First-principles data

| formula | symmetry | case | functional | remark | result |
|---|---|---|---|---|---|
| Au₂CuSn₄ (001) surface | #12 | 5.9 Å thick film | DFT-HSE06 | - | density of states within about 0.2 eV of the Fermi level 0.343 states/eV per atom |
| CaO₂Y₂ (100) surface | #139 | 9.7 Å thick film | BEEF-vdW | doubtful | density of states within about 0.2 eV of the Fermi level 0.644 states/eV per atom |
| As₂BaCrCu | #119 | - | DFT-r2SCAN | - | density of states within about 0.2 eV of the Fermi level 0.385 states/eV per atom; spin polarisation near the Fermi level 99.88 %; largest spin moment on one atom 3.008 μB |
| CrS₅SeTa₂ | #8 | - | r2SCAN+D3(BJ) | - | density of states within about 0.2 eV of the Fermi level 0.357 states/eV per atom; spin polarisation near the Fermi level -100 %; largest spin moment on one atom 2.256 μB |
| BaRh2GaAs | I4mm | (100) surface, 8.4 Å film | DFT-r2SCAN | - | density of states within about 0.2 eV of the Fermi level 0.526 states/eV per atom |
| FeTa₂V (110) surface | #123 | 8.7 Å thick film | DFT (LDA) | - | density of states within about 0.2 eV of the Fermi level 1.204 states/eV per atom; largest spin moment on one atom 0.000 μB |
| CaCs₄F₅ | #87 | - | DFT-PBEsol | - | density of states within about 0.2 eV of the Fermi level 0.154 states/eV per atom; shear modulus (Hill average) 8.18 GPa; Young's modulus (Hill average) 20.78 GPa; elastic constant C11 24.16 GPa; elastic constant C12 8.67 GPa; elastic constant C13 8.05 GPa |
| NbSe₅ | #63 | nanosheet, 3-layer-thick film | r2SCAN+D3(BJ) | - | density of states within about 0.2 eV of the Fermi level 0.305 states/eV per atom |
| C₆Hf₂Nb₃Ti (100) surface | #12 | 14.3 Å thick film | DFT-r2SCAN | doubtful | density of states within about 0.2 eV of the Fermi level 0.340 states/eV per atom |
| CrRh (110) surface | #123 | 11.1 Å thick film | DFT-r2SCAN | - | density of states within about 0.2 eV of the Fermi level 1.031 states/eV per atom; spin polarisation near the Fermi level 61.27 %; largest spin moment on one atom 3.645 μB |
| Al₃Pt₂Sr₂ (100) surface | #12 | 9.7 Å thick film | SOGGA | - | density of states within about 0.2 eV of the Fermi level 0.540 states/eV per atom |
| AlPd₅Zn₄ (101) surface | #123 | 9.0 Å thick film | DFT-PBEsol | - | density of states within about 0.2 eV of the Fermi level 0.424 states/eV per atom |
| FeOPdTe (101) surface | #129 | 10.5 Å thick film | BEEF-vdW | doubtful: the cells may differ in a second way, such as a distortion that only some of them made, so their differences needn't come from the stated change | density of states within about 0.2 eV of the Fermi level 0.727 states/eV per atom; spin polarisation near the Fermi level -48.29 %; largest spin moment on one atom 3.450 μB |
| Pd4BiAs3 | Imm2 | (100) surface, 9.7 Å film | r2SCAN+SOC | - | density of states within about 0.2 eV of the Fermi level 0.355 states/eV per atom |
| FeAu4 | - | (101) film, about 8 Å thick ({551} on the underlying cubic axes) | rMS-RPBEl | - | density of states within about 0.2 eV of the Fermi level 0.479 states/eV per atom; spin polarisation near the Fermi level -29.38 %; largest spin moment on one atom 3.160 μB |
| Co₂Ni₃Pt₅ (100) surface | #12 | 16.3 Å thick film | DFT-r2SCAN | - | density of states within about 0.2 eV of the Fermi level 0.839 states/eV per atom; spin polarisation near the Fermi level -60.19 %; largest spin moment on one atom 2.269 μB |